{"compound": "Nb3Ta3Ge2", "space_group": "R32", "system": "+1.5% uniaxial deformation along [0001]", "method": "DFT (PBEsol)", "avg. transverse strain εT [%]": -0.529}
{"compound": "TiSn2SiO8", "space_group": "P3m1", "system": "at 3 GPa", "method": "DFT (PBEsol)", "CBM effective mass [m_e]": 0.78}
{"compound": "calcite CaCO3", "space_group": "R-3c", "system": "at 6 GPa", "method": "PW91", "theoretical band gap [eV]": 5.18}
{"compound": "NbZr2HfO8", "space_group": "P-4m2", "system": "+1% uniaxial deformation along [100]", "method": "DFT (PBEsol)", "ΔE vs. the undeformed cell [meV per atom]": 0.823, "uniaxial stress (tension positive) [GPa]": 2.620}
{"compound": "Al8GaInAs10", "space_group": "Cm", "system": "(100)-plane biaxial strain: +1%", "method": "DFT (PBE)", "orientationally averaged effective hole mass (harmonic average) [m_e]": 0.189, "ΔE vs. the undeformed cell [meV per atom]": 2.086, "half-trace of the in-plane stress tensor (compression negative) [GPa]": 1.369}
{"compound": "Ba4Cu2O3S3", "space_group": "Cm", "method": "MACE-MPA-0 (machine-learned potential)", "cell volume per atom [Å^3/atom]": 22.7}
{"compound": "SnGeS2", "space_group": "Pmn21", "system": "+4.5% shear strain between [001] and [010]", "method": "DFT-LDA", "orientationally averaged effective hole mass (harmonic average) [m_e]": 0.333}
{"compound": "IrRu3", "space_group": "P-6m2", "method": "DFT (PBE)", "cell volume per atom [Å^3/atom]": 13.9}
{"compound": "Sn2PbBaO6", "space_group": "Amm2", "system": "(001)-plane biaxial strain: +0.5%", "method": "DFT (PBE)", "CBM effective mass [m_e]": 0.22}
{"compound": "CuAl2", "space_group": "I4/mmm", "system": "+2% strain along [100], no Poisson relaxation", "method": "DFT (PBE)", "remark": "doubtful", "ΔE vs. the undeformed cell [meV per atom]": 2.859}
{"compound": "SnPtS3Se", "system": "sheet, +3% uniaxial strain along a shortest lattice vector", "method": "DFT (PBEsol)", "remark": "doubtful", "CBM depth below vacuum [eV]": 5.07}
{"compound": "SnGe3O8", "space_group": "P2", "system": "+1% uniaxial deformation along [001]", "method": "optB88-vdW", "cell volume per atom [Å^3/atom]": 10.3}
{"compound": "Sn2OH2", "space_group": "C2/m", "method": "r2SCAN meta-GGA", "orientationally averaged effective hole mass (harmonic average) [m_e]": 0.300}
{"compound": "Ni4PdCo2Fe", "space_group": "P-4m2", "method": "EAM (force field)", "K0 [GPa]": 161}
{"compound": "SnGeSeTe", "space_group": "Pm", "system": "+0.8% uniaxial deformation along [010]", "method": "HSE06@PBE", "theoretical minimum direct band gap [eV]": 0.931}
{"compound": "PtNa2O6", "space_group": "R-3", "system": "at a pressure of 1.5 GPa", "method": "DFT (PBEsol)", "remark": "doubtful", "orientationally averaged effective hole mass (harmonic average) [m_e]": 2.392}
{"compound": "Ru2GeSi", "space_group": "P2_1", "system": "+1.5% uniaxial deformation along [010]", "method": "DFT (PBE)", "cell volume per atom [Å^3/atom]": 14.0}
{"compound": "AlCu2Ag", "space_group": "R-3m", "system": "at a pressure of 16 GPa", "method": "PET-MAD-S 1.6 (machine-learned potential)", "cell volume per atom [Å^3/atom]": 12.2}
{"compound": "In4NSb3", "space_group": "P3m1", "method": "SCAN", "density of states within about 0.2 eV of the Fermi energy [states/eV per atom]": 0.194}
{"compound": "Sb8Se3S", "space_group": "P3m1", "method": "PBE+D3(BJ)", "remark": "doubtful", "density of states within about 0.4 eV of the Fermi energy [states/eV per atom]": 0.443}
{"compound": "WNbS4", "system": "nanosheet, biaxial in-plane strain ε = -1.5%", "method": "PET-OMat-S (machine-learned potential)", "minimum optical phonon frequency ω_min at the Γ point (imaginary modes negative) [cm⁻¹]": 130.7}
{"compound": "TiHfPb2O6", "space_group": "P4mm", "method": "DFT (PBE)", "theoretical minimum direct band gap [eV]": 1.907}
{"compound": "La2Co2Pt4P3", "space_group": "I41/amd", "method": "DFT (PBE)", "theoretical gap between occupied and unoccupied bands at the sampled k-points (may overestimate the band gap, reported as 0 below 0.1 eV) [eV]": 0.00}
{"compound": "Co4CuCdO8", "space_group": "F-43m", "method": "DFT (PBE)", "crystal density [g/cm^3]": 6.275, "mean nearest-neighbour distance [angstrom]": 1.947, "cell length a [angstrom]": 8.298, "average distance from the Cu site to its 4 nearest neighbors [angstrom]": 2.028}